DFT results

Formula & Case & Theory & Remark & Quadrupole coupling C_Q of ¹¹⁵In [MHz] & Field-gradient asymmetry η \\
\hline
a-InGaZnO4 & In atom (bonded to 6 O; 3.66 Å from the defect) at an O vacancy (charge 0; the missing O was bonded to 2 Ga and 1 Zn; nearest metals Ga at 2.3 Å, Zn at 2.7 Å, Ga at 3.1 Å, Ga at 3.2 Å and Zn at 3.5 Å) & r²SCAN & such values missed their lab check, which had only other elements; a learned potential made the glass; includes a lasting rearrangement of the glass & 170 & 0.32 \\